{"compound": "cubic scandium oxide", "method": "DFT-HSE06", "BTE-calculated a-axis lattice thermal conductivity κ_L at T = 300 K at the HSE06 level [W/m-K]": 14.25, "HSE06 phonon thermal conductivity in the b direction at 300 K from Boltzmann transport theory [W/m-K]": 14.25, "κ_L,c (300 K, BTE, HSE06) [W/m-K]": 14.25, "thermal-conductivity-weighted median phonon mean free path at 300 K from HSE06 BTE calculations [nm]": 71.8, "average lattice thermal conductivity without isotope scattering at 300 K from the Boltzmann transport equation using HSE06 [W/m-K]": 14.29, "proportion of heat-carrying phonon scattering due to 4-phonon interactions at 300 K (Peierls-Boltzmann equation, HSE06 hybrid functional) [%]": 2.0, "expt.": "thermal conductivity = 18 W/(m K) (cubic)"}
{"compound": "RuVLiSi", "space_group": "#129", "method": "DFT-HSE06", "remark": "without scattering by electrons", "BTE-calculated a-axis lattice thermal conductivity κ_L at T = 300 K at the HSE06 level [W/m-K]": 21.80, "HSE06 phonon thermal conductivity in the b direction at 300 K from Boltzmann transport theory [W/m-K]": 21.80, "κ_L,c (300 K, BTE, HSE06) [W/m-K]": 4.46, "average lattice thermal conductivity without isotope scattering at 300 K from the Boltzmann transport equation using HSE06 [W/m-K]": 17.29, "BTE-calculated κ_latt in the direction of easiest heat flow at 300 K (DFT-HSE06) [W/m-K]": 21.80}
{"compound": "Mg4V2O9", "space_group": "P-3c1", "method": "DFT-HSE06", "BTE-calculated a-axis lattice thermal conductivity κ_L at T = 300 K at the HSE06 level [W/m-K]": 4.56, "HSE06 phonon thermal conductivity in the b direction at 300 K from Boltzmann transport theory [W/m-K]": 4.56, "κ_L,c (300 K, BTE, HSE06) [W/m-K]": 5.42, "thermal-conductivity-weighted median phonon mean free path at 300 K from HSE06 BTE calculations [nm]": 22.4, "average lattice thermal conductivity without isotope scattering at 300 K from the Boltzmann transport equation using HSE06 [W/m-K]": 4.87, "proportion of heat-carrying phonon scattering due to 4-phonon interactions at 300 K (Peierls-Boltzmann equation, HSE06 hybrid functional) [%]": 13.1}
{"compound": "SnCuIr3Ta3NaGeSb2", "space_group": "#160", "method": "DFT-HSE06", "BTE-calculated a-axis lattice thermal conductivity κ_L at T = 300 K at the HSE06 level [W/m-K]": 10.50, "HSE06 phonon thermal conductivity in the b direction at 300 K from Boltzmann transport theory [W/m-K]": 10.50, "κ_L,c (300 K, BTE, HSE06) [W/m-K]": 2.97, "thermal-conductivity-weighted median phonon mean free path at 300 K from HSE06 BTE calculations [nm]": 35.9, "average lattice thermal conductivity without isotope scattering at 300 K from the Boltzmann transport equation using HSE06 [W/m-K]": 8.07, "proportion of heat-carrying phonon scattering due to 4-phonon interactions at 300 K (Peierls-Boltzmann equation, HSE06 hybrid functional) [%]": 4.0}
{"compound": "Mg5CuO6", "space_group": "#12", "method": "DFT-HSE06", "remark": "without scattering by spins", "BTE-calculated a-axis lattice thermal conductivity κ_L at T = 300 K at the HSE06 level [W/m-K]": 13.03, "HSE06 phonon thermal conductivity in the b direction at 300 K from Boltzmann transport theory [W/m-K]": 14.54, "κ_L,c (300 K, BTE, HSE06) [W/m-K]": 12.84, "average lattice thermal conductivity without isotope scattering at 300 K from the Boltzmann transport equation using HSE06 [W/m-K]": 14.09, "BTE-calculated κ_latt in the direction of easiest heat flow at 300 K (DFT-HSE06) [W/m-K]": 14.69}
{"compound": "Cu2MgIn2S5", "space_group": "Cm", "method": "DFT-HSE06", "BTE-calculated a-axis lattice thermal conductivity κ_L at T = 300 K at the HSE06 level [W/m-K]": 5.01, "HSE06 phonon thermal conductivity in the b direction at 300 K from Boltzmann transport theory [W/m-K]": 6.09, "κ_L,c (300 K, BTE, HSE06) [W/m-K]": 5.22, "thermal-conductivity-weighted median phonon mean free path at 300 K from HSE06 BTE calculations [nm]": 156.0, "average lattice thermal conductivity without isotope scattering at 300 K from the Boltzmann transport equation using HSE06 [W/m-K]": 5.42, "proportion of heat-carrying phonon scattering due to 4-phonon interactions at 300 K (Peierls-Boltzmann equation, HSE06 hybrid functional) [%]": 16.8}
{"compound": "Ga2Pd2O7", "space_group": "#12", "method": "DFT-HSE06", "BTE-calculated a-axis lattice thermal conductivity κ_L at T = 300 K at the HSE06 level [W/m-K]": 7.06, "HSE06 phonon thermal conductivity in the b direction at 300 K from Boltzmann transport theory [W/m-K]": 30.83, "κ_L,c (300 K, BTE, HSE06) [W/m-K]": 6.97, "thermal-conductivity-weighted median phonon mean free path at 300 K from HSE06 BTE calculations [nm]": 55.2, "average lattice thermal conductivity without isotope scattering at 300 K from the Boltzmann transport equation using HSE06 [W/m-K]": 14.80, "proportion of heat-carrying phonon scattering due to 4-phonon interactions at 300 K (Peierls-Boltzmann equation, HSE06 hybrid functional) [%]": 4.1}
{"compound": "CuBa2O3", "space_group": "#71", "method": "DFT-HSE06", "remark": "without scattering by spins", "BTE-calculated a-axis lattice thermal conductivity κ_L at T = 300 K at the HSE06 level [W/m-K]": 4.76, "HSE06 phonon thermal conductivity in the b direction at 300 K from Boltzmann transport theory [W/m-K]": 5.98, "κ_L,c (300 K, BTE, HSE06) [W/m-K]": 4.98, "average lattice thermal conductivity without isotope scattering at 300 K from the Boltzmann transport equation using HSE06 [W/m-K]": 5.26, "BTE-calculated κ_latt in the direction of easiest heat flow at 300 K (DFT-HSE06) [W/m-K]": 5.98}
{"compound": "SnHfO4", "space_group": "#7", "method": "DFT-HSE06", "BTE-calculated a-axis lattice thermal conductivity κ_L at T = 300 K at the HSE06 level [W/m-K]": 7.50, "HSE06 phonon thermal conductivity in the b direction at 300 K from Boltzmann transport theory [W/m-K]": 8.55, "κ_L,c (300 K, BTE, HSE06) [W/m-K]": 5.21, "thermal-conductivity-weighted median phonon mean free path at 300 K from HSE06 BTE calculations [nm]": 37.8, "average lattice thermal conductivity without isotope scattering at 300 K from the Boltzmann transport equation using HSE06 [W/m-K]": 7.09, "proportion of heat-carrying phonon scattering due to 4-phonon interactions at 300 K (Peierls-Boltzmann equation, HSE06 hybrid functional) [%]": 4.7}
{"compound": "Co2BeO4", "space_group": "#186", "method": "DFT-HSE06", "BTE-calculated a-axis lattice thermal conductivity κ_L at T = 300 K at the HSE06 level [W/m-K]": 57.57, "HSE06 phonon thermal conductivity in the b direction at 300 K from Boltzmann transport theory [W/m-K]": 57.57, "κ_L,c (300 K, BTE, HSE06) [W/m-K]": 58.27, "thermal-conductivity-weighted median phonon mean free path at 300 K from HSE06 BTE calculations [nm]": 133.3, "average lattice thermal conductivity without isotope scattering at 300 K from the Boltzmann transport equation using HSE06 [W/m-K]": 58.20, "proportion of heat-carrying phonon scattering due to 4-phonon interactions at 300 K (Peierls-Boltzmann equation, HSE06 hybrid functional) [%]": 1.2}
{"compound": "ordered Hf0.875Ti0.125O2", "space_group": "#1", "method": "DFT-HSE06", "BTE-calculated a-axis lattice thermal conductivity κ_L at T = 300 K at the HSE06 level [W/m-K]": 3.73, "HSE06 phonon thermal conductivity in the b direction at 300 K from Boltzmann transport theory [W/m-K]": 3.69, "κ_L,c (300 K, BTE, HSE06) [W/m-K]": 3.32, "thermal-conductivity-weighted median phonon mean free path at 300 K from HSE06 BTE calculations [nm]": 24.3, "average lattice thermal conductivity without isotope scattering at 300 K from the Boltzmann transport equation using HSE06 [W/m-K]": 3.52, "proportion of heat-carrying phonon scattering due to 4-phonon interactions at 300 K (Peierls-Boltzmann equation, HSE06 hybrid functional) [%]": 6.7}
{"compound": "MoGeAs", "space_group": "#12", "method": "DFT-HSE06", "remark": "without scattering by electrons", "BTE-calculated a-axis lattice thermal conductivity κ_L at T = 300 K at the HSE06 level [W/m-K]": 13.41, "HSE06 phonon thermal conductivity in the b direction at 300 K from Boltzmann transport theory [W/m-K]": 13.77, "κ_L,c (300 K, BTE, HSE06) [W/m-K]": 10.97, "average lattice thermal conductivity without isotope scattering at 300 K from the Boltzmann transport equation using HSE06 [W/m-K]": 13.09, "BTE-calculated κ_latt in the direction of easiest heat flow at 300 K (DFT-HSE06) [W/m-K]": 13.77}
{"compound": "ZnBeGe2As4", "space_group": "#121", "method": "DFT-HSE06", "remark": "k-mesh untested", "BTE-calculated a-axis lattice thermal conductivity κ_L at T = 300 K at the HSE06 level [W/m-K]": 32.46, "HSE06 phonon thermal conductivity in the b direction at 300 K from Boltzmann transport theory [W/m-K]": 32.46, "κ_L,c (300 K, BTE, HSE06) [W/m-K]": 24.62, "average lattice thermal conductivity without isotope scattering at 300 K from the Boltzmann transport equation using HSE06 [W/m-K]": 31.44, "BTE-calculated κ_latt in the direction of easiest heat flow at 300 K (DFT-HSE06) [W/m-K]": 32.46}
{"compound": "wolframite-type magnesium tungstate", "space_group": "#13", "method": "DFT-HSE06", "BTE-calculated a-axis lattice thermal conductivity κ_L at T = 300 K at the HSE06 level [W/m-K]": 6.06, "HSE06 phonon thermal conductivity in the b direction at 300 K from Boltzmann transport theory [W/m-K]": 4.45, "κ_L,c (300 K, BTE, HSE06) [W/m-K]": 8.91, "thermal-conductivity-weighted median phonon mean free path at 300 K from HSE06 BTE calculations [nm]": 24.0, "average lattice thermal conductivity without isotope scattering at 300 K from the Boltzmann transport equation using HSE06 [W/m-K]": 6.53, "proportion of heat-carrying phonon scattering due to 4-phonon interactions at 300 K (Peierls-Boltzmann equation, HSE06 hybrid functional) [%]": 4.8}
{"compound": "CaZr(AsO4)2", "space_group": "I-4m2", "method": "DFT-HSE06", "BTE-calculated a-axis lattice thermal conductivity κ_L at T = 300 K at the HSE06 level [W/m-K]": 7.24, "HSE06 phonon thermal conductivity in the b direction at 300 K from Boltzmann transport theory [W/m-K]": 7.24, "κ_L,c (300 K, BTE, HSE06) [W/m-K]": 10.79, "thermal-conductivity-weighted median phonon mean free path at 300 K from HSE06 BTE calculations [nm]": 28.5, "average lattice thermal conductivity without isotope scattering at 300 K from the Boltzmann transport equation using HSE06 [W/m-K]": 8.46, "proportion of heat-carrying phonon scattering due to 4-phonon interactions at 300 K (Peierls-Boltzmann equation, HSE06 hybrid functional) [%]": 5.9}
{"compound": "AlLiSi7As2", "space_group": "#164", "method": "DFT-HSE06", "remark": "without scattering by electrons; metallic, and in good metals electrons carry most of the heat; the lattice part leaves out scattering by electrons, so may be too high", "BTE-calculated a-axis lattice thermal conductivity κ_L at T = 300 K at the HSE06 level [W/m-K]": 31.64, "HSE06 phonon thermal conductivity in the b direction at 300 K from Boltzmann transport theory [W/m-K]": 31.64, "κ_L,c (300 K, BTE, HSE06) [W/m-K]": 3.42, "average lattice thermal conductivity without isotope scattering at 300 K from the Boltzmann transport equation using HSE06 [W/m-K]": 23.03, "BTE-calculated κ_latt in the direction of easiest heat flow at 300 K (DFT-HSE06) [W/m-K]": 31.64}